Calculated properties

formula; space group; system; functional; remark; result; measured
ordered In₀.₅Al₀.₅BP₂; Amm2; +1% uniaxial strain along [001]; DFT (PBEsol); without LO-TO splitting; top zone-centre optical mode 655 cm^-1; -
Cd₂ZnF₂Br₄; P4/mmm; -; PBE0@PBE; -; theoretical band gap 3.24 eV; -
ZnO (zinc oxide); -; +1.8% shear strain between [0001] and [11-20]; HSE06@PBE; -; theoretical band gap 2.45 eV; unstrained ZnO (P63mc): band gap 3.2 eV (300 K)
SnNi₂Sc₂; P4/mbm; -; DFT (PBEsol); -; theoretical band gap 0.00 eV; -
Co₄PdPt; R3̄m; -; RPBE; -; net spin moment 1.37 μ_B/atom; -
Hf2TiNbN4; Imma; Imma order with 62% unlike pairs; r2SCAN meta-GGA; -; "mass density 10.58 g cm⁻³; nearest-neighbor distance averaged over all atoms 2.204 Å; a-axis length 6.279 Å; lattice parameter b 8.852 Å; c-axis length 6.254 Å"; -
Al₄Sb₃Bi; P4̄m2; on the lattice of Ga4Sb3Bi; DFT (PBE); -; K0 47 GPa; -
B2 CeMg; Pm-3m; -; DFT (PBE); -; "average Fermi velocity 0.908 10⁵ m/s; elastic stiffness coefficient c12 30.49 GPa; elastic stiffness coefficient c44 39.84 GPa; highest spin magnetic moment among all atomic sites 0.738 Bohr magnetons; Voigt–Reuss–Hill shear modulus 21.36 GPa; aggregate Young's modulus Y (VRH) 52.70 GPa"; ordered moment 1.85 μB (CsCl type, for Ce, 4.2 K)
AlGa₄InAs₆; P3m1; -; GFN1-xTB (tight binding); -; V/N 23.7 A^3/atom; -
Co2PtGe; Fm-3m; -; DFT (PBE); without LO-TO splitting; top zone-centre optical mode 206 cm^-1; -
ordered In₀.₅Al₀.₅As; P6̄m2; -; r2SCAN meta-GGA; -; average Fermi velocity 3.837 10⁵ m/s; -
GaBAs2; R3m; -; SevenNet-0 (machine-learned potential); -; V/N 18.2 A^3/atom; -
Mg2Cd4S3Se3; P3m1; at 8 GPa; DFT (PBEsol); -; hole effective mass (harmonic mean over directions) 0.386 m_0; -
Si (silicon); -; -; HSE06 hybrid DFT; -; theoretical band gap 1.17 eV; band gap 1.11 eV (cubic)
Fe7Ni; C2/m; -; EAM (force field); -; K0 189 GPa; -
NbHfSrPbO₆; F4̄3m; -1.5% biaxial strain in the (001) plane; DFT (PBE); -; N(E) within ~0.2 eV of EF 0.331 states/eV per atom; -